Computed values

| Compound | Space group | Case | Method | Remark | Smallest-magnitude principal value of the ²⁹Si hyperfine tensor [MHz] | Middle principal silicon-29 HFC value by magnitude [MHz] | Largest-magnitude principal component of A(²⁹Si) [MHz] |
|---|---|---|---|---|---|---|---|
| 4H-SiC | P63mc | Rh on Si's site, 4H polytype, charge 0, spin 1/2, on the hexagonal site of Si, about Cs symmetry, nucleus: Si with 4 C at 1.84 to 1.89 Å, 3.12 Å from the atom with the most spin, mean of 2 alike | HSE | the isotropic part lacks core polarization | 10.7 | 12.1 | 12.2 |